First-principles data

| formula | system | method | remark | electric quadrupole interaction constant C_Q(⁶⁷Zn) [MHz] | quadrupolar asymmetry parameter η_Q |
|---|---|---|---|---|---|
| glassy InGaZnO4 | Zn atom (bonded to 4 O; 2.63 Å from the defect) at interstitial H (charge -1; as H on metal; nearest metals In at 1.9 Å, Ga at 2.0 Å, Zn at 2.6 Å, Ga at 3.1 Å and Zn at 3.4 Å) | r²SCAN | such values missed their lab check; a learned potential made the glass; usually not the lowest form at this charge | 17.5 | 0.79 |